DFT results

| compound | space group | system | functional | remark | result |
|---|---|---|---|---|---|
| Ti2TaNbN4 | I4/mmm | (100) surface, 4.3 Å film | PBEsol | - | D(E) averaged from about 0.2 eV below to about 0.2 eV above E_F 0.696 states/eV per atom |
| Y4ZnGa3 | Imm2 | (100) surface, 4.0 Å film | BEEF-vdW | - | D(E) averaged from about 0.2 eV below to about 0.2 eV above E_F 1.063 states/eV per atom |
| Ti6NO | P-31c | (10-11) surface, 8.0 Å film | r2SCAN+D3(BJ) | - | D(E) averaged from about 0.2 eV below to about 0.2 eV above E_F 0.901 states/eV per atom |
| Ti3In | - | (001) thin film, t_film ≈ 10 Å, surface ∥ parent {10-10}_hex, Ga replacing the outermost In | LDA | - | D(E) averaged from about 0.2 eV below to about 0.2 eV above E_F 1.186 states/eV per atom |
| YPtZnAl2 | I4mm, No. 107 | (100) surface, slab thickness = 12.2 Å | rev-vdW-DF2 | - | D(E) averaged from about 0.2 eV below to about 0.2 eV above E_F 0.682 states/eV per atom |
| Sc2MnRh3 | Cmmm, No. 65 | - | LDA | - | D(E) averaged from about 0.2 eV below to about 0.2 eV above E_F 0.356 states/eV per atom; spin polarization near E_F 29.16 %; highest spin moment of any atom 3.665 Bohr magnetons |
| CoPt4Ni4 | I4/mmm, No. 139 | (100) surface, slab thickness = 15.8 Å | HISS | - | D(E) averaged from about 0.2 eV below to about 0.2 eV above E_F 0.254 states/eV per atom; spin polarization near E_F -20.93 %; highest spin moment of any atom 2.534 Bohr magnetons |
| CoRhAs2 | P21/m, No. 11 | (010) surface, slab thickness = 7.0 Å | WC | doubtful | D(E) averaged from about 0.2 eV below to about 0.2 eV above E_F 0.650 states/eV per atom |
| CaMgAuIn | C2/m | (110) surface, 4.1 Å film | HSE12s+SOC | doubtful | D(E) averaged from about 0.2 eV below to about 0.2 eV above E_F 0.656 states/eV per atom |
| CaLaCuGa | F-43m, No. 216 | (110) surface, slab thickness = 7.7 Å | HSE06 | - | D(E) averaged from about 0.2 eV below to about 0.2 eV above E_F 0.464 states/eV per atom |
| Ta2RuN3 | P-62m | (10-10) surface, 17.7 Å film | HSE06 | - | D(E) averaged from about 0.2 eV below to about 0.2 eV above E_F 0.288 states/eV per atom |
| V4W | R-3m, No. 166 | (10-11) surface, slab thickness = 10.6 Å | r2SCAN+SOC | - | D(E) averaged from about 0.2 eV below to about 0.2 eV above E_F 1.246 states/eV per atom |
| RuCo2Ni2 | C2/m | - | HISS | - | D(E) averaged from about 0.2 eV below to about 0.2 eV above E_F 0.308 states/eV per atom; spin polarization near E_F -32.39 %; highest spin moment of any atom 1.964 Bohr magnetons |
| Sc2Si3 | Fdd2, No. 43 | (100) surface, slab thickness = 4.5 Å | MS1 | - | D(E) averaged from about 0.2 eV below to about 0.2 eV above E_F 0.625 states/eV per atom |
| molybdenum diarsenide | C2/m, No. 12 | - | r2SCAN+SOC | - | D(E) averaged from about 0.2 eV below to about 0.2 eV above E_F 0.325 states/eV per atom |
| Hf2ZrCN2 | Immm, No. 71 | (010) surface, slab thickness = 11.4 Å | HSE06 | - | D(E) averaged from about 0.2 eV below to about 0.2 eV above E_F 0.218 states/eV per atom |
| Y6GeTe3Se2 | C2/m, No. 12 | (010) surface, slab thickness = 12.4 Å | HSE12s | - | D(E) averaged from about 0.2 eV below to about 0.2 eV above E_F 0.517 states/eV per atom |
| HfCu2 | P6/mmm, No. 191 | (11-20) surface, slab thickness = 10.6 Å | HSE03 | - | D(E) averaged from about 0.2 eV below to about 0.2 eV above E_F 0.602 states/eV per atom |
| FeIr2 | C2/m, No. 12 | (100) surface, slab thickness = 9.3 Å | HSE12s | not the ground state | D(E) averaged from about 0.2 eV below to about 0.2 eV above E_F 0.469 states/eV per atom; spin polarization near E_F -4.27 %; highest spin moment of any atom 3.740 Bohr magnetons |
| RuNi4Al5 | P4/m | (110) surface, 13.6 Å film | HSE06 | - | D(E) averaged from about 0.2 eV below to about 0.2 eV above E_F 0.286 states/eV per atom |
| SrAuGa2Sn | Imm2, No. 44 | (100) surface, slab thickness = 8.7 Å | LDA | doubtful | D(E) averaged from about 0.2 eV below to about 0.2 eV above E_F 0.551 states/eV per atom |
| Ca2Pd2Au3 | C2/m | (001) surface, 19.2 Å film | HSE06 | - | D(E) averaged from about 0.2 eV below to about 0.2 eV above E_F 0.259 states/eV per atom |
| RhNi3 | I4/mmm, No. 139 | (100) surface, slab thickness = 3.5 Å | HSEsol | doubtful: the cells may be in different spin or electronic states, so their differences needn't come from the stated change | D(E) averaged from about 0.2 eV below to about 0.2 eV above E_F 0.361 states/eV per atom; spin polarization near E_F -31.42 %; highest spin moment of any atom 1.145 Bohr magnetons |
| Ca2Pd6As3 | P-62m, No. 189 | (10-10) surface, slab thickness = 6.3 Å | HSE06 | - | D(E) averaged from about 0.2 eV below to about 0.2 eV above E_F 0.506 states/eV per atom |